gaseous AsH(NEtMe)2 (name: bis(ethylmethylamino)arsine) was studied in binary-encounter-Bethe (BEB) theory on G0W0 levels//ωB97X-D3(BJ) (remark: not checked against measurements), where its Maxwellian electron-impact ionization rate coefficient at T_e = 2 eV equals 9.7e-16 m³/s, its Maxwellian electron-impact ionization rate coefficient at T_e = 3 eV equals 6.7e-15 m³/s, its Maxwellian electron-impact ionization rate coefficient at T_e = 5 eV equals 4e-14 m³/s and its Maxwellian electron-impact ionization rate coefficient at T_e = 10 eV equals 2e-13 m³/s. gaseous GaCl3(NCMe) (name: (acetonitrile)trichlorogallium) was studied in binary-encounter-Bethe (BEB) theory on G0W0 levels//ωB97X-D3(BJ) (remark: not checked against measurements), where its Maxwellian electron-impact ionization rate coefficient at T_e = 2 eV equals 4.1e-16 m³/s, its Maxwellian electron-impact ionization rate coefficient at T_e = 3 eV equals 3.7e-15 m³/s, its Maxwellian electron-impact ionization rate coefficient at T_e = 5 eV equals 2.6e-14 m³/s and its Maxwellian electron-impact ionization rate coefficient at T_e = 10 eV equals 1.3e-13 m³/s. Within binary-encounter-Bethe (BEB) theory on Hartree-Fock orbitals with an ωB97M-V threshold, gaseous V(SiH3)Cl3 (name: trichloro(silyl)vanadium) (remark: not checked against measurements) is found to have a Maxwellian electron-impact ionization rate coefficient at T_e = 2 eV of 2.2e-16 m³/s and a Maxwellian electron-impact ionization rate coefficient at T_e = 3 eV of 2.3e-15 m³/s. Within binary-encounter-Bethe (BEB) theory on G0W0 levels//ωB97X-D3(BJ), gaseous GeH3(SiMe3) (name: (trimethylsilyl)germane) (remark: not checked against measurements) is found to have a Maxwellian electron-impact ionization rate coefficient at T_e = 2 eV of 4.6e-16 m³/s, a Maxwellian electron-impact ionization rate coefficient at T_e = 3 eV of 4e-15 m³/s, a Maxwellian electron-impact ionization rate coefficient at T_e = 5 eV of 2.6e-14 m³/s and a Maxwellian electron-impact ionization rate coefficient at T_e = 10 eV of 1.4e-13 m³/s.